Calculated properties

With PBEsol on HSE06 geometries, we obtain for interstitial H (charge +1; 0.9 Å into the amorphous ZrO2 from the interface; nearest its centre are H at 0.0 Å, O at 1.0 Å and O at 2.5 Å) in a stack of amorphous SiO2 capped with amorphous ZrO2 (remark: atoms' shifts narrowly missed their lab check; one small model of the interface; includes a wider rearrangement of the stack) an initial-state O 1s binding-energy shift caused by the defect (one atom 1.0 Å from the defect's centre) of 0.87 eV, an initial-state O 1s binding-energy shift caused by the defect (one atom 2.5 Å from the defect's centre) of 0.19 eV, an initial-state Zr 3d binding-energy shift caused by the defect (one atom 2.8 Å from the defect's centre, the lower in value of 2 sorts there) of 0.10 eV, an initial-state Zr 3d binding-energy shift caused by the defect (one atom 2.8 Å from the defect's centre, the higher in value of 2 sorts there) of 0.29 eV, an initial-state O 1s binding-energy shift caused by the defect (one atom 2.9 Å from the defect's centre) of 0.14 eV and an initial-state O 1s binding-energy shift caused by the defect (mean over 2 atoms 3.1 Å from the defect's centre) of 0.21 eV.